Formula	Symmetry	System	Theory	Remark	Result
gas-phase dissociative ionization e⁻ + Mg(OEt) → Mg + OEt⁺ (rearranged) + 2 e⁻	-	-	CCSD(T)//ωB97X-D3(BJ)	not checked against measurements	0 K thermochemical limit for the reaction 8.88 eV
O interstitial in an amorphous In-Ga mixed oxide (In:Ga = 2:1 by moles of metal)	-	at the position where it settles into a peroxide moiety at charge 0, one O bridging In atoms at 2.10 and 2.12 Å, the other bridging In atoms at 2.27 and 2.33 Å	HSE	a learned potential made the glass; not checked against measurements, and a related check on crystals missed; the RPA puts such levels lower in energy; one site in one model	E_CBM - E(0/-2) 0.75 eV
gaseous dimanganese decacarbonyl (Mn2(CO)10)	-	Mn atom (bonded to 5 C and Mn; one of 2 alike), isolated molecule	RPBE ΔSCF on r²SCAN+rVV10 geometries	its lab check passed, but lacked some of these elements; less sure for a transition metal in a compound	core-level Mn 2p3/2 binding-energy shift (relative to Mn bonded to 8 C in gaseous Mn(MeCp)(CO)3) 0.76 eV
ZrAl₃	I4/mmm	off-center F on Al's site, Al 4e site, D0_23 structure	LAK + defect scattering theory	not checked against measurements	orientationally averaged specific residual resistivity (dilute limit) 32.2 μΩ cm per at.%
clean W(110) surface	-	reaction [I]* + Hf(NMe2)4 → NMe2* + [I]Hf(NMe2)3 (Hf(NMe2)4 = tetrakis(dimethylamido)hafnium) at a full inhibitor layer of iodoethane (bound by EtI → C2H4* + I* + ½ H2; 2.7 per nm²), less one molecule per cell,, surface cell area 1.48 nm², p = 10 Pa	transition-state theory on optB88-vdW//r²SCAN+rVV10	not checked against measurements; from a constrained structure, not a true saddle; the reference layer relaxed to a lower form; with estimated vibrations	common logarithm of the forward reaction rate coefficient (per second, from the adsorbed state) at 250 °C 0.2
As₂Se₃	C2/m	bromine replacing selenium, 4i lattice site, nearest-neighbour shell of 3 As atoms, mean separation 2.62 Å	r²SCAN+rVV10	-	Bader charge of the Br atom in charge state +1 -0.47 e; Bader charge of the Br atom in charge state -1 -0.45 e
4H-SiC	-	defect pair of fluorine replacing carbon and nitrogen replacing carbon, 4H polytype, charge +1, spin 1/2, on the hexagonal site of C and the quasi-cubic site of C, about C1 symmetry, nucleus: Si with 3 C at 1.87 to 1.98 Å, 3.21 Å from the atom with the most spin	DD-PBE0 on HSE06 geometries	this charge is never the stable one; rough, as it's sensitive to the k-mesh; the isotropic part lacks core polarization	²⁹Si isotropic hyperfine coupling constant -118 MHz; axial spin-dipolar term b of the ²⁹Si A-tensor (A∥ = a_iso + 2b) -10.3 MHz
a-InGaZnO₄ cooled at a rate of 270 × 10¹² K/s	-	O atom (neighbours Ga at 1.89 Å (which has 4 O), In at 2.15 Å (6 O), In at 2.30 Å (5 O), In at 2.37 Å (4 O); 2.45 Å from the defect) at interstitial H (charge -1; as H on metal; nearest metals In at 1.9 Å, In at 1.9 Å, Zn at 2.9 Å, Ga at 3.1 Å and Zn at 3.7 Å)	r²SCAN	such values missed their lab check; a learned potential made the glass; usually not the lowest form at this charge	electric quadrupole coupling constant C_Q of the O-17 nucleus -1.65 MHz; electric field gradient asymmetry parameter 0.79
perovskite-type CaSnO₃	-	orthorhombic Pnma, pseudocubic axes a ≤ b ≤ c, single domain at 0 K, cell clamped at its zero-stress geometry	GGA-PBEsol	-	minimum eigenvalue of the total (electronic + ionic) dielectric tensor 14.9; middle eigenvalue of the static dielectric tensor 15.5; largest principal component of the total (electronic + ionic) static dielectric tensor 25.3
fcc Rh(111) / Ir2Si-terminated MnP-type IrSi(101) junction	-	bottom → top, 12:3 surface cells, ε_max = 2.4%, close-packed rows ∥	r²SCAN	an idealized interface; a lower structure may exist	Bader charge per area on the lower Rh (positive = electron loss) -4.3 e/nm²; net Bader charge per area σ_Bader of the upper IrSi 4.3 e/nm²
NiCl(PH₃)⁻ formation by electron attachment to gas-phase NiCl₂(PH₃) with loss of a neutral chlorine atom	-	-	B2GP-PLYP-D3(BJ)//ωB97X-D3(BJ)	not checked against measurements; the double hybrid and the other functionals disagree	0 K thermochemical limit for the reaction -0.36 eV
gas-phase dissociative ionization e⁻ + FeCpH(CO) → FeCpH⁺ (rearranged) + CO + 2 e⁻	-	-	B2GP-PLYP-D3(BJ)//ωB97X-D3(BJ)	not checked against measurements	0 K thermochemical limit for the reaction 8.62 eV